First-principles data

r²SCAN+rVV10 run on (2×2)-O_hcp/Ru(0001) at θ_O = 0.25, Br atom (bonded to Ti) of intact adsorbed TiBr4, at a coverage of 0.99/nm² (remark: partly dissociated, with a bond stretched by over 18%; at best metastable, as a reacted form is lower; a bond of the surface opens) finished: r(Br-Ti) = 2.38 Å, height along the surface normal, measured from the adsorbate-free slab's topmost heavy atom = 3.5 Å